Simulation summary

Within r2SCAN meta-GGA, Ir$_2$TaGdSb$_2$ (space group I$\bar{4}$2d) is found to have a calculated direct band gap of 1.12 eV.
Within HSE06 hybrid DFT, Bi$_2$MgLa$_2$I$_2$ (space group R$\bar{3}$m) is found to have a calculated direct band gap of 1.49 eV.